[HISS+SOC] Sc3In2Se6, (010) slab, ~12 Å thick, indexed on the ordered crystal's axes, outermost In replaced by Bi: work function = 4.72 eV
[r2SCAN] tetragonal LuPO4 (I4_1/a, #88), (001) slab, 8.2-Å-thick slab: surface energy = 0.89 J/m2
[r2SCAN] tetragonal Y2Sc4Ge3O2 (I4/mmm, #139), neutral Y vacancy defect, 33-atom supercell (remark: doubtful: the result may have an error that comes from the set-up or the analysis): mean outward shift of the defect site's first shell of neighbours = 0.133 Å
[r²SCAN+D3(BJ)] TiSn2S6 (P-31m): lattice constant a = 6.239 Å, lattice constant c = 5.868 Å
[evGW@r²SCAN] monoclinic InGa3As2Sb2 (C2, #5), Al dopant on an In site, sublattice concentration 1/4: theoretical widest gap near the Fermi level = 0.887 eV, theoretical gap between filled and empty levels = 0.887 eV
[PBEsol] orthorhombic Y3In2N5 (Immm, #71): formation energy = -1.02 eV/atom
[r2SCAN] rhombohedral BaPdAg2Ga4 (R-3m, #166): volume = 20.7 Å³/atom
[PBEsol] monoclinic Ti3Ta2C4 (C2/m, #12), (001) slab, 19.6-Å-thick slab: surface energy = 2.85 J/m2
[LDA] cubic CeHg (Pm-3m, #221), (110) slab, 8.0-Å-thick slab: largest spin moment on one atom = 0.929 μB
[HSE06] Sn2GeSi2 (C2/m), (001) surface, 11.5 Å film, hydrogen-capped (remark: doubtful: it includes the strain energy of another functional's geometry): surface energy relative to the bulk and H2 molecules = 0.687 J/m²
[optB88-vdW] tetragonal La5PSe4 (I4/mmm, #139), (100) slab, 8.5-Å-thick slab: work function = 2.77 eV
[HSE06] triclinic SrCuO4 (P-1, #2): theoretical band gap = 2.14 eV